Simulation summary

At the DFT-PBE level, Pd(Cu) (site 2 of 2) in BaCu (P63/mmc, #194) (25% Pd doping) (remark: doubtful: the average over energy may be far from the value at the Fermi level itself, and can even change the other way) shows a density of states within about 0.4 eV of the Fermi level of 0.753 states/eV per atom. According to DFT-PBE, a (001)-oriented surface of NiWO4 (P2/c, #13) (5.0 Å slab) has a magnetic moment of 0.33 μB/atom. According to PET-MAD-S 1.6 (machine-learned potential), AuGaTe2 (P3m1, #156) has an elastic constant C44 of 10.15 GPa. According to DFT-HSE06, Cd10Hg2SeSTe10 (P1, #1) has a calculated band gap of 1.13 eV. According to DFT-PBEsol, a (111) film of Al (about 9 Å thick, with In for the outermost Al) (remark: doubtful) has a density of states within about 0.2 eV of the Fermi level of 0.364 states/eV per atom. According to PBE+D3(BJ), the (001) surface of GeSiO4 (P21/c) (7.0 Å film) (remark: doubtful: it includes the strain energy of another functional's geometry) has a surface energy of 1.91 J/m2. At the DFT-PBE level, a (10-10)-oriented surface of PbSi5C6 (P31m, #157) (14.4 Å slab) shows an electron affinity of 4.30 eV. At the MACE-MPA-0 (machine-learned potential) level, SrTiO3 (R3m) shows a highest zone-centre vibration of the computed cell of 821.8 cm⁻¹. According to DFT-PBE, the (100) surface of NiAgIn4 (I422) (13.6 Å film) has a mean distance to the nearest neighbour of 2.740 Å, a distance between the film's outermost nuclei of 12.35 Å and a shortest distance between two atoms of 2.628 Å. At the r2SCAN+D3(BJ) level, 1T-PtSe2 shows a density of states within about 0.2 eV of the Fermi level of 0.160 states/eV per atom and a mean Fermi velocity of 3.408 10⁵ m/s. At the r2SCAN+rVV10 level, a (11-20)-oriented surface of Ni3Cu3Al2 (R-3m, #166) (4.1 Å slab) (remark: doubtful: it includes the strain energy of another functional's geometry) shows a surface energy of 2.11 J/m2. At the DFT-PBE level, O(i)× in ordered Ta0.5Nb0.5C (R-3m, #166) (32-atom supercell, elemental reference states) shows a formation energy of 1.98 eV. At the DFT-PBEsol level, Cs2LiGaH4F2 (C2/m) shows a formation energy of -1.12 eV/atom. According to DFT-PBEsol, hexagonal Li3P (P63/mmc) (under +2% of biaxial strain in the (0001) plane) has a calculated widest gap near the Fermi level of 0.729 eV and a calculated gap between filled and empty levels of 0.729 eV. As measured, MgO (Fm-3m) has an electron affinity of 1.2 eV. At the DFT-PBE level, a (110)-oriented surface of MgO (F-43m, #216) (6.5 Å slab) shows an electron affinity of 2.74 eV. At the r2SCAN+D3(BJ) level, a (111) surface slab of LuH2 (approximately 14 Å thick, with N on the outermost H sites) shows a work function of 6.46 eV. At the DFT-PBEsol level, InAl2PAs2 (I-4m2, #119) shows a volume of 23.6 Å³/atom. At the LAK level, Zr(i)× in α-Zr (P63/mmc, #194) (36-atom supercell, elemental reference states) (remark: doubtful: it includes the strain energy of another functional's geometry) shows a formation energy of 4.78 eV. At the DFT-PBE level, a (001)-oriented surface of MoFe2B4 (Immm, #71) (6.3 Å slab) shows a mean distance to the nearest neighbour of 1.952 Å, a distance between the film's outermost nuclei of 4.598 Å and a shortest distance between two atoms of 1.799 Å. At the SevenNet-0 (machine-learned potential) level, V(Y)× (site 2 of 2) in ordered YTa0.5Nb0.5O4 (C2, #5) (24-atom supercell, elemental reference states) shows a formation energy of 14.07 eV. As measured, SnS2 (P-3m1) has an ionisation energy of 6.44 eV (single crystal, 300 K, slight surface contamination, possible band bending, XPS). According to PBE+D3, a sheet of 2H-SnS2 (P-3m1) (1 layer) has an ionization potential of 6.75 eV. At the DFT-PBE level, AuInSn (P3m1, #156) shows a density of states within about 0.2 eV of the Fermi level of 0.464 states/eV per atom. According to DFT-PBEsol, a sheet of GeBiSbTe4 (remark: doubtful) has an electron affinity of 4.76 eV. According to DFT-PBE, Al(Si) (site 1 of 2) in ScSi2TaO8 (I-4m2, #119) (25% Al doping) has a lattice constant a of 6.568 Å, a lattice constant c of 6.036 Å, a mean distance from the doped site to its 4 nearest neighbours of 1.751 Å and a change in volume per atom of 1.891 %. At the DFT-PBEsol level, V(La)× in La2Al2I (P63/mmc, #194) (40-atom supercell, elemental reference states) shows a formation energy of 2.82 eV. According to SevenNet-0 (machine-learned potential), V(Sb)× in CdSbS2Br (C2/m, #12) (30-atom supercell, elemental reference states) has a formation energy of 2.38 eV. According to DFT-PBEsol, a (11-20)-oriented surface of ordered Hf0.5Zr0.5N (P-6m2, #187) (4.8 Å slab) has a density of states within about 0.2 eV of the Fermi level of 0.653 states/eV per atom. According to DFT-PBEsol, Li4Ag4S3O (Imm2, #44) has an electron effective mass of 0.38 m_e. At the DFT-PBE level, a (100)-oriented surface of ordered Cs0.5Rb0.5 (P4/mmm, #123) (13.9 Å slab) shows a work function of 2.13 eV. At the DFT-r2SCAN level, V(Ga)× (site 4 of 4) in ordered Ga0.5Al0.5P0.375As0.625 (Pm, #6) (32-atom supercell, elemental reference states) (remark: doubtful: it includes the strain energy of another functional's geometry) shows a formation energy of 4.41 eV. According to PET-MAD-S 1.6 (machine-learned potential), Bi(Mg) (site 2 of 3) in Mg5ZnO6 (Cmmm, #65) (1 of 10 replaced) has a substitution energy of 8.27 eV. In the lab, Mg0.5Zn0.5O (alloy) shows a band gap of 4.5 eV (film). According to HSE06@PBE, the (010) surface of MgZnO2 (C2/m) (4.6 Å film) (remark: doubtful: the step to a band edge, which was taken from another method's bands, may not hold here) has a calculated band gap of 1.79 eV.